Calculated properties

## hexagonal MoP (P6_3/mmc, no. 194), under uniaxial strain of +3% in the [1-100] direction, other dimensions fixed
DFT (PBEsol) results
energy difference ΔE with respect to the unstrained lattice: 13.17 meV/atom
applied uniaxial stress (σ > 0 for tension): 9.907 GPa

## orthorhombic WTiO4 (Cmmm, no. 65), under uniaxial strain of +3% in the [001] direction
PET-MAD-S 1.6 (machine-learned potential) results
energy difference ΔE with respect to the unstrained lattice: 7.715 meV/atom
applied uniaxial stress (σ > 0 for tension): 7.115 GPa

## ZrTi2GeO8 (P2), +1.5% uniaxial strain along [010]
PET-OMat-S (machine-learned potential) results
energy difference ΔE with respect to the unstrained lattice: 1.219 meV/atom
applied uniaxial stress (σ > 0 for tension): 2.183 GPa

## hexagonal Au2AlPbO4 (P-6m2, no. 187), +2% (0001) biaxial strain
PET-OMat-S (machine-learned potential) results
energy difference ΔE with respect to the unstrained lattice: 4.569 meV/atom
⟨σ∥⟩ (tension positive): 2.466 GPa

## orthorhombic CoCu3 (Pmmm, no. 47), +1% (001) biaxial strain
SevenNet-l3i5 (machine-learned potential) results
energy difference ΔE with respect to the unstrained lattice: 2.255 meV/atom
⟨σ∥⟩ (tension positive): 3.098 GPa

## Cd5HgS6 (Cm), +0.5% biaxial strain in the (001) plane
Stillinger-Weber (force field) results
energy difference ΔE with respect to the unstrained lattice: 0.515 meV/atom
⟨σ∥⟩ (tension positive): 0.663 GPa

## rhombohedral GeBiSbS4 (R3m, no. 160), -1% (0001) biaxial strain
DFT-LDA results
energy difference ΔE with respect to the unstrained lattice: 1.575 meV/atom
⟨σ∥⟩ (tension positive): -1.142 GPa

## TiNbO4 (I-4m2), +2.4% biaxial strain in the (001) plane, other dimensions held
MACE-MPA-0 (machine-learned potential) results
energy difference ΔE with respect to the unstrained lattice: 15.46 meV/atom
⟨σ∥⟩ (tension positive): 7.596 GPa